Computed values

Task: estimate the GGA-PBEsol result for ε-Bi2O3 (space group Pccn, orthorhombic).
Answer: conduction-band effective mass 0.54 m0